Y2HfN3 (P-3m1, No. 164), point defect Sn_Hf, 1 in 4 by r2SCAN+SOC => energy of substitution 5.89 eV
thortveitite-type In2Si2O7, point defect Hg_In, 1 in 6 by MACE-MPA-0 (machine-learned potential) => energy of substitution 4.23 eV
Ge11SiC4 (Pm, No. 6), point defect N_C (site 1 of 4), 1 in 8 by revTPSS (remark: doubtful: it includes the strain energy of another functional's geometry) => energy of substitution -0.04 eV
anti-ThCr2Si2-type BiLa$_2$O$_2$, substitutional Al impurity at the Bi site, site fraction 1/5 by PBEsol => energy of substitution 2.12 eV
Zr6CuGa2 (P31m, No. 157), point defect Sn_Ga, 1 in 12 by optPBE-vdW (remark: doubtful: it includes the strain energy of another functional's geometry) => energy of substitution -0.06 eV
CdHg2Zn2Te5 (P1), Sn substituting for Zn (site 2 of 2), 1 in 6 by PBEsol => energy of substitution 0.90 eV
Ta4NbCN4 (P3m1, No. 156), point defect Sb_Nb, 1 in 4 by PET-OMAD-S (machine-learned potential) => energy of substitution 4.79 eV
Ag3Cu2 (R-3m, No. 166), point defect Mg_Ag (next to 12 Ag), 1 in 21 by SG4 => energy of substitution -0.59 eV
La2Ag3CuAl4 (C222, No. 21), point defect Ba_La, 1 in 6 by r²SCAN => energy of substitution 1.10 eV
Pd3Au3Ga2 (P-62m, No. 189), point defect Ni_Pd, 1 in 9 by PET-OMat-S (machine-learned potential) => energy of substitution 0.67 eV
pyrite-type SnO2, point defect Ir_Sn, 1 in 8 by LDA (remark: doubtful: it includes the strain energy of another functional's geometry) => energy of substitution 3.40 eV
Co2AlSi2 (P-3m1, No. 164), point defect Ge_Co, 1 in 12 by HSE06 (remark: doubtful: it includes the strain energy of another functional's geometry) => energy of substitution 2.49 eV
Hg2ZnSTe2 (Cm, No. 8), point defect Sb_Te (site 2 of 4), 1 in 12 by SevenNet-0 (machine-learned potential) => energy of substitution 0.43 eV
MoSeTe (Imm2, No. 44), point defect S_Se (site 2 of 2), 1 in 8 by LDA (remark: doubtful: it includes the strain energy of another functional's geometry) => energy of substitution -0.61 eV
Be2Nb3 (P4/mbm, No. 127), point defect Mn_Nb (12-fold site), 1 in 18 by HSE06 (remark: doubtful: it includes the strain energy of another functional's geometry) => energy of substitution 1.81 eV
stannite-type Cu2MnSnSe4, point defect Pb_Sn, 1 in 4 by PBEsol => energy of substitution 0.35 eV
VNi2Zn (P4/mmm, No. 123), point defect Al_Zn, 1 in 8 by r2SCAN+SOC => energy of substitution -0.69 eV
Hf5In (P-62m, No. 189), point defect Ti_Hf (next to 10 Hf and 2 In), 1 in 30 by PBEsol => energy of substitution 0.11 eV
Pt2CuAl (P4/mmm), In substituting for Cu, 1 in 8 by r2SCAN+D3(BJ)-ATM => energy of substitution 0.24 eV
cubic perovskite SrSiO3, point defect Zr_Sr, 1 in 8 by AM05 (remark: doubtful: it includes the strain energy of another functional's geometry) => energy of substitution 4.50 eV
SrMoF6 (Fm-3m, No. 225), point defect O_F, 1 in 24 by r²SCAN (remark: doubtful: the cells may differ in a second way, such as a distortion that only some of them made, so their differences needn't come from the stated change) => energy of substitution -0.18 eV
AgIn3P2Se2 (P-4m2, No. 115), point defect Si_P, 1 in 8 by HSE06 (remark: doubtful: it includes the strain energy of another functional's geometry) => energy of substitution 1.99 eV
zinc-blende InSb, point defect Hg_In, 1 in 16 by rVV10 (remark: doubtful: it includes the strain energy of another functional's geometry) => energy of substitution 0.69 eV
Cs2MgCdP2 (P-4m2, No. 115), point defect Ag_Cd, 1 in 8 by PET-OMat-S (machine-learned potential) => energy of substitution 0.75 eV